Computed values

When NaCaSi4 in R-3m is calculated with r2SCAN, the net magnetic moment μ is 0.00 μB/atom.